Simulation summary

interstitial N at the metastable form of the coincidence interface of IrAl(110) with O-terminated α-quartz SiO2(0001), most stable site, one solute atom per 1.27 nm², matched at 10:6 surface cells, rotated by 0°, SiO2 strained by 1.4% and -0.6% by DFT-r2SCAN (remark: an idealized interface, with no sites tried inside the SiO2; the partner has distorted; the clean interface may be only metastable; the host has moments that may be an artifact) → shortest N–Ir interatomic distance involving the solute 1.84 Å, net atomic charge of the N solute (Bader) -0.77 e, volume of the Voronoi polyhedron around the N solute 15.6 Å^3